Simulation summary

Task: estimate the transition-state theory on ωB97M-V//r2SCAN+rVV10 result for dichlorobis(cyclopentadienyl)hafnium adsorbed on a-Si3N4 slab terminated by NH2 (4.3 nm⁻²) and NH (4.3 nm⁻²) (lateral cell area 1.16 nm², under 10 Pa of gas) (remark: not checked against measurements; one patch of a glass that a learned potential made; the reference surface relaxed to a lower form; the slab has a lower form).
Answer: log10 of the equilibrium fractional coverage by the intact molecule, ignoring reactions (250 °C) -4.3

Task: estimate the transition-state theory on r2SCAN+rVV10 result for pivalic acid adsorbed on clean TiN(100) (lateral cell area 1.16 nm², under 10 Pa of gas) (remark: not checked against measurements).
Answer: log10 of the equilibrium fractional coverage by the intact molecule, ignoring reactions (250 °C) -0.9

Task: estimate the transition-state theory on r2SCAN+rVV10 result for MoCl5 adsorbed on a full inhibitor layer of benzaldehyde (bound by benzaldehyde → C7H5O* + ½ H2; 2.0 per nm²) on clean W(110) surface (lateral cell area 1.48 nm², under 10 Pa of gas) (remark: not checked against measurements; with estimated vibrations).
Answer: log10 of the equilibrium fractional coverage by the intact molecule, ignoring reactions (400 °C) 0.0

Task: estimate the transition-state theory on rev-vdW-DF2//r2SCAN+rVV10 result for bis(ethylcyclopentadienyl)ruthenium adsorbed on a full inhibitor layer of pivalic acid (bound by tBuCOOH + OH* → C5H9O2* + H2O; 2.8 per nm²), less one molecule per cell, on non-crystalline SiO2 with 4.1 surface OH groups per square nanometer (lateral cell area 1.45 nm², under 10 Pa of gas) (remark: not checked against measurements; one patch of a glass that a learned potential made; the slab has a lower form; with estimated vibrations).
Answer: log10 of the equilibrium fractional coverage by the intact molecule, ignoring reactions (250 °C) -6.6

Task: estimate the transition-state theory on optB88-vdW//r2SCAN+rVV10 result for tetrakis(dimethylamido)hafnium adsorbed on a full inhibitor layer of isopropanol (bound by iPrOH → C3H7O* + ½ H2; 3.8 per nm²) on bare Ru(0001) (1.57 nm² cell, gas at 10 Pa) (remark: not checked against measurements; with estimated vibrations).
Answer: log10 of the equilibrium fractional coverage by the intact molecule, ignoring reactions (250 °C) -8.6

Q: What does transition-state theory on r2SCAN+rVV10 give for TaCl5 adsorbed on a full inhibitor layer of aniline (bound by aniline → C6H6N* + ½ H2; 2.6 per nm²), less one molecule per cell, on bare Mo(110) (1.54 nm² cell, gas at 10 Pa) (remark: not checked against measurements; with estimated vibrations)?
A: The log10 of the equilibrium fractional coverage by the intact molecule, ignoring reactions (400 °C) is 0.0.

Q: What does transition-state theory on HSE06-D3(BJ)//r2SCAN+rVV10 give for tricarbonyl(trimethylenemethane)ruthenium adsorbed on a full inhibitor layer of acetylacetone (enol) (bound by Hacac + OH* → C5H7O2* + H2O; 3.6 per nm²), less one molecule per cell, on non-crystalline Al2O3 with 7.2 surface OH groups per square nanometer (lateral cell area 1.11 nm², under 10 Pa of gas) (remark: not checked against measurements; one patch of a glass that a learned potential made; the slab has a lower form; with estimated vibrations)?
A: The log10 of the equilibrium fractional coverage by the intact molecule, ignoring reactions (250 °C) is -9.9.